Simulation summary

Calculations on Ag on Ti's site in tetragonal BaTiO3 (P4mm) with r2SCAN (remark: the perfect host is probably unstable at 0 K; this charge state isn't settled) yield a dNN(Ag–O) at q = -1 of 2.02 Å and a displacement of Ag from the lattice site in charge state -1 of 0.11 Å.